Simulation summary

At the HSE06 on r²SCAN+rVV10 geometries level, a Pbcn TiO$_{2}$ (001) slab model (α-PbO$_{2}$ prototype, 2 cation layers, no substrate) (hkl relative to a 4.5 Å × 5.5 Å × 4.9 Å cell, unpassivated) (remark: not checked against measurements; the film left that phase as it relaxed, and what it became depends on the search; these methods wrongly put other TiO2 phases below rutile) shows an energy with the rutile-structured bulk (P42/mnm) taken as zero of 757.1 meV per cation.